Calculations on Rh(CF3COCHCOCF3)(CO) adsorbed on Rh(100) (hfac: hexafluoroacetylacetonate) with RPBE//rev-vdW-DF2 (remark: the same calculation in rev-vdW-DF2 missed its lab check) yield a formation energy relative to Rh(s), CH4(g), H2O(g), HF(g) and H2(g) of 12.91 eV.